When the O-site F dopant in amorphous InGaZnO (In/Ga/Zn = 1/2/1) (at an O site originally bonded to Zn at 1.87 Å, Zn at 1.91 Å, In at 1.99 Å, Fermi level at the conduction band minimum, against ½F2 and ½O2) is calculated with DD-PBE0 (remark: a learned potential made the glass; not checked against measurements; one site in one model; the ion has left its site, so it's more like an interstitial near a neutral vacancy; includes a lasting rearrangement of the glass), the formation energy (charge -1) is -0.60 eV. When an O atom (bonded to H and C, and to Hf of the surface; donating an H bond to O) of intact adsorbed hexafluoroacetylacetone (enol) on amorphous HfO2 with 6.7 OH per nm² (coverage 0.84 per nm²) is calculated with PBEsol ΔSCF on r2SCAN+rVV10 geometries (remark: not checked against measurements; one small patch, and a learned potential made the glass; at best metastable, as a reacted form is lower; a bond of the surface opens), the core-level O 1s binding-energy shift (relative to O bonded to H and C in gaseous Hhfac) is -2.34 eV.